Calculated properties

Nd2Zn6SnGe2 (Amm2, no. 38) by r2SCAN meta-GGA (remark: 4f moments left out) => total magnetic moment per atom 0.00 Bohr magnetons per atom
SrFe3NiP12 (R-3, no. 148) by r2SCAN meta-GGA => total magnetic moment per atom 0.00 Bohr magnetons per atom
BaAl2Ge2 (I4/mmm, no. 139) by DFT (PBEsol) => total magnetic moment per atom 0.00 Bohr magnetons per atom
Ba2InO (Cmcm) by r2SCAN+rVV10 => total magnetic moment per atom 0.00 Bohr magnetons per atom